Computed values

Formula  Space group  Case  Theory  Remark  Result
SrZn3Ga2  P6/mmm  neutral Sr vacancy, 36-atom cell  vdW-DF3-opt1  -  N(E) within ~0.4 eV of EF 0.352 states/eV per atom
NbRuCo4  F-43m  -  HISS  doubtful: the cells may be in different spin or electronic states, so their differences needn't come from the stated change  N(E) within ~0.4 eV of EF 0.561 states/eV per atom; electron spin polarization in an energy window around EF -32.29 %; maximum atom-resolved spin moment 1.972 Bohr magnetons
HfRh6Ga  P4/mmm  -  rev-vdW-DF2  -  N(E) within ~0.4 eV of EF 0.896 states/eV per atom
Y2HfN3  I4/mmm  -  r2SCAN+SOC  -  N(E) within ~0.4 eV of EF 0.175 states/eV per atom
Hf2Zr6SiCN4  C2  -  mBEEF  -  N(E) within ~0.4 eV of EF 0.504 states/eV per atom
HfCo3Al2  P-3m1  neutral vacancy on the Co sublattice (next to 4 Al and 4 Hf), 36 atoms/cell  r2SCAN+rVV10  doubtful  N(E) within ~0.4 eV of EF 0.387 states/eV per atom; electron spin polarization in an energy window around EF 34.87 %; net magnetic moment of the simulation cell (spin only) 4.465 Bohr magnetons; maximum atom-resolved spin moment 1.087 Bohr magnetons
Ti3Ta3Si4  C2  Ga on the Si site (site 3 of 3), on 1 of 12 sublattice sites  HSE06  -  N(E) within ~0.4 eV of EF 0.285 states/eV per atom
Hf18Zr6N11F  Cm  -  r2SCAN-L  -  N(E) within ~0.4 eV of EF 0.612 states/eV per atom
ZrTaW2C4  P21/m  -  HLE17  -  N(E) within ~0.4 eV of EF 0.270 states/eV per atom
ZrPtSe2Te2  P-3m1  -  rVV10  -  N(E) within ~0.4 eV of EF 0.375 states/eV per atom
TiIrRhIn  I-4m2  Mo on the Ti site, on 1 of 8 sublattice sites  r2SCAN+rVV10  -  N(E) within ~0.4 eV of EF 0.377 states/eV per atom; electron spin polarization in an energy window around EF 13.76 %; maximum atom-resolved spin moment 0.865 Bohr magnetons
L12 NbRh3  -  Sn on the Nb site, x_Sn = 11.1%  PBEsol  -  N(E) within ~0.4 eV of EF 0.653 states/eV per atom